Calculations on MoW4Ge3Si7 (Cm) with r2SCAN+SOC (remark: doubtful: it includes the strain energy of another functional's geometry) yield a formation energy of -0.18 eV per atom.
Calculations on Pt3Pd3Si2 (Pmmm) with PET-OMat-S (machine-learned potential) yield a formation energy of -0.38 eV per atom.